Calculated properties

CaCu2(BO3)2 (I-42m) was studied in r²SCAN+U, where its bulk modulus equals 90 GPa.
Within r²SCAN, tetragonal intermetallic Ti4Mn2InAl (0 0 1) (P-4m2) is found to have a surface energy of 1.82 J/m².
monoclinic titanium molybdenum nitride (Ti2MoN4) (Cm) was studied in r²SCAN, where its net magnetic moment equals 0.00 μB per atom.
Within r²SCAN, Ti6MnGe (Pmmn) is found to have a net magnetic moment of 0.28 μB per atom.
triclinic barium hafnium tin telluride (BaHfSnTe5) (P-1) was studied in r²SCAN, where its formation energy equals -0.93 eV per atom.
CaMnSi2O6 (C2/c) was studied in r²SCAN+U, where its largest atomic moment equals 4.22 μB, its magnetisation equals 0.00 T and its lead of parallel spins over the best other order equals -9 meV per magnetic atom.
Within r²SCAN+U+rVV10, Mn2WO7 (Cc) is found to have a density of 6.79 g/cm³ and an energy above competing phases of 87 meV/atom.
Within HSE, triclinic Re(NH3)2O(OH)2·2H2O (P-1) is found to have a computed band gap of 0.66 eV.
Within r²SCAN+rVV10, trigonal Si2As2O7 (P-3) is found to have a net magnetic moment of 0.00 μB per atom.
AlNbMoO7 (P21) was studied in HSE06+D3, where its net magnetic moment equals 0.00 μB per atom.
triclinic sodium barium strontium silicide (Na2Ba2Sr5Si16) (P1) was studied in HSE, where its computed band gap equals 1.27 eV.
Within r²SCAN, tetragonal intermetallic W4Tc (1 0 2) (P42/mmc) is found to have a surface energy of 3.55 J/m².